Calculated properties

According to r2SCAN+D4, triclinic Mo₂N₂ICl₅ (P-1, #2) has a formation enthalpy of -0.78 eV atom⁻¹.
According to DFT (PBE), LaAuAs (P63/mmc) has a formation enthalpy of -0.97 eV atom⁻¹.
According to r2SCAN meta-GGA, cubic Ru₂VSb (Fm-3m, #225) has a formation enthalpy of -0.22 eV atom⁻¹.
According to DFT (PBEsol), monoclinic MgTi₂TaN₅ (Cm, #8) has a formation enthalpy of -1.34 eV atom⁻¹.
At the r2SCAN meta-GGA level, tetragonal ThAgPO (P4/nmm, #129) shows a formation enthalpy of -2.07 eV atom⁻¹.
At the r2SCAN meta-GGA level, orthorhombic La₂RhSi₃ (Fmmm, #69) shows a formation enthalpy of -0.98 eV atom⁻¹.
According to r2SCAN+rVV10, tetragonal bismuth (I4₁/amd, #141) has a formation enthalpy of 0.07 eV atom⁻¹.
According to DFT (PBE), orthorhombic ZrNiSi (Pnma, #62) has a formation enthalpy of -0.92 eV atom⁻¹.
At the r2SCAN meta-GGA level, orthorhombic PdRuO₄ (Cmmm, #65) shows a formation enthalpy of -0.84 eV atom⁻¹.
According to r2SCAN meta-GGA, Li3Mg4Hf9Cd2 (R3) has a formation enthalpy of 0.17 eV atom⁻¹.
At the r2SCAN+U level, rhombohedral NiMo₂O₇ (R-3, #148) shows a formation enthalpy of -1.78 eV atom⁻¹.
At the r2SCAN+U level, orthorhombic LiTiVO₄ (Cmc2₁, #36) shows a formation enthalpy of -2.83 eV atom⁻¹.
At the r2SCAN+U level, monoclinic Na₂CaTiO₄ (P2₁/m, #11) shows a formation enthalpy of -2.69 eV atom⁻¹.
At the r2SCAN meta-GGA level, tetragonal LiTlSe₂ (I-42d, #122) shows a formation enthalpy of -0.74 eV atom⁻¹.
At the r2SCAN meta-GGA level, Cu2ZnTiS4 (Pmn21) shows a formation enthalpy of -0.90 eV atom⁻¹.
At the r2SCAN+U level, Mn2CrSbO6 (R3) shows a formation enthalpy of -2.03 eV atom⁻¹.
According to r2SCAN meta-GGA, cubic ReP₂O₇ (Pa-3, #205) has a formation enthalpy of -2.03 eV atom⁻¹.
At the r2SCAN meta-GGA level, orthorhombic LiNiAl (Fdd2, #43) shows a formation enthalpy of -0.25 eV atom⁻¹.
At the r2SCAN+rVV10 level, monoclinic Cs₃Zn₄Sb₅O₁₈ (C2/m, #12) shows a formation enthalpy of -1.67 eV atom⁻¹.
At the r2SCAN meta-GGA level, tetragonal Sr₂CuNiO₄ (P4/mmm, #123) shows a formation enthalpy of -1.95 eV atom⁻¹.
According to r2SCAN meta-GGA, cubic FeCr₂Se₄ (Fd-3m, #227) has a formation enthalpy of -0.71 eV atom⁻¹.
At the r2SCAN meta-GGA level, Lu2Ni8Be9 (R-3m) shows a formation enthalpy of -0.34 eV atom⁻¹.
According to r2SCAN+rVV10, AgPN2 (I-42d) has a formation enthalpy of -0.23 eV atom⁻¹.
At the r2SCAN meta-GGA level, orthorhombic barium ferrate (Pnma, #62) shows a formation enthalpy of -1.90 eV atom⁻¹.